First-principles data

LuSi [Cmcm], Lu on Si's site
functional: r2SCAN + dilute-defect thermodynamics
remark: not checked against measurements
effective energy of formation of the defect at low temperature, stoichiometric crystal: 4.59 eV

a-SiO2 (4.1 OH/nm²), HfCl4 adsorbed on a full inhibitor layer of butyl(dimethylamino)dimethylsilane (bound by SiMe2(nBu)(NMe2) + H* → SiC6H15* + C2H7N; 2.1 per nm²), less one molecule per cell,, simulation cell cross-section 1.45 nm²
functional: r2SCAN+rVV10
remark: one patch of a glass that a learned potential made; the slab has a lower form
closest approach of the molecule's Cl to any surface H atom: 2.50 Å
closest approach of the molecule's Hf to any surface O atom: 2.36 Å
z(Hf, precursor) − z(top heavy atom, undisturbed layer): -2.7 Å
net Bader charge of the adsorbed molecule: -0.02 e

O vacancy near the interface of a Hf0.5Zr0.5O2 and SiO2 bilayer on Si(001), Hf0.5Zr0.5O2 outermost, 2.2 Å into the amorphous SiO2 from interface 1, the upper (001) face of Si against SiO2, at a site bonded to 2 Si, Fermi level at the VBM of Si, against O2 molecules
functional: HISS
remark: one site in one model; not converged with the cell's size; not checked against measurements
ΔE_f, charge state +2: 7.44 eV
ΔE_f, charge state +1: 6.69 eV

manganese-doped Hf0.5Zr0.5O2 in the polar Pca2_1 phase, Mn on 3.12% of cation sites with compensating V_O on 1.56% of O sites, zero stress, one Zr16Hf15MnO63 SQS supercell, coherent switching, oxygen moving across the cation planes, Pbcm pathway
functional: r2SCAN+rVV10
remark: this method missed its lab check; real films switch at far lower fields
intrinsic coercive field for forward switching, from the steepest slope of the energy path: 15.6 MV/cm
backward intrinsic coercive field (maximum-slope estimate from the switching path): 15.6 MV/cm